Calculated properties

| Crystal | System | Theory | Effective coordination number of C | Mean bond length at C sites [Å] | Effective coordination number of O | Mean bond length at O sites [Å] |
|---|---|---|---|---|---|---|
| rock salt Al0.75Sc0.25N with C on 4.17% of the anion sites and O on 4.17% of the anion sites | zero pressure, one Al₃₆Sc₁₂C₂N₄₄O₂ SQS | r²SCAN+rVV10 | 5.8 | 2.078 | 5.0 | 2.110 |